Simulation summary

* tin indium bismuth selenide (SnInBiSe) in P3m1, no. 156: rev-vdW-DF2 bulk elastic modulus 29 GPa
* Mg-Ni-Pd-Al compound Mg$_2$NiPd$_3$Al$_2$ in I4mm, no. 107: DFT (PBEsol) volume per atom 14.4 Å^3/atom
* Ti-Ta-V-Rh compound TiTaVRh in F$\bar{4}$3m, no. 216: DFT (PBEsol) second-order elastic constant C$_{44}$ 56.95 GPa, isotropically averaged Drude plasma energy 4.394 eV, (ρλ)_avg over directions 10.09 10⁻¹⁶ Ω m², Hill-averaged Poisson ratio 0.349, longitudinal wave velocity of the polycrystalline aggregate 5.318 km s⁻¹, isotropic aggregate V$_S$ 2.563 km s⁻¹
* Zr-Au-Ga compound ZrAu$_2$Ga in I4/mmm, no. 139: OFR2 heat of formation -0.46 eV/atom